Computed values

## Al₂Ir₂Ni₂MnTi (P-4m2)
r²SCAN+SOC results
magneto-crystalline anisotropy energy density K_MCA: 0.11 MJ/m³
MAE: 0.025 meV per magnetic atom

## barium strontium palladium oxide (BaSrPdO₃) (C2/m)
HSE06+SOC results
thermoelectric power of the undoped crystal along its lowest-resistivity direction at 900 K: -807 uV/K
intrinsic thermopower along the second most conductive direction at 900 K: 155 uV/K
intrinsic Seebeck coefficient along the least conductive principal axis at 900 K: -856 uV/K